Al/Pt(100), single adatom at a close-packed step was studied in transition-state theory on r2SCAN+rVV10 (remark: this method missed its lab check on barriers; the program warned about an electronic state), where its interlayer mass-transport rate per path, hopping mechanism, downward, at 25 °C equals 7.7e-10 s⁻¹, its interlayer mass-transport rate per path, hopping mechanism, downward, at 100 °C equals 2e-05 s⁻¹, its interlayer mass-transport rate per path, hopping mechanism, downward, at 250 °C equals 2.3 s⁻¹ and its interlayer mass-transport rate per path, hopping mechanism, downward, at 400 °C equals 1400 s⁻¹.

Within transition-state theory on r2SCAN+rVV10, the Al monomer at an A step (square microfacet) on Ag(111) (remark: this method missed its lab check on barriers; the adatom is metastable, as it's lower once it enters or rearranges the surface) is found to have an interlayer mass-transport rate per path, hopping mechanism, downward, at 25 °C of 980000 s⁻¹, an interlayer mass-transport rate per path, hopping mechanism, downward, at 100 °C of 2e+07 s⁻¹, an interlayer mass-transport rate per path, hopping mechanism, downward, at 250 °C of 6.2e+08 s⁻¹ and an interlayer mass-transport rate per path, hopping mechanism, downward, at 400 °C of 4.2e+09 s⁻¹.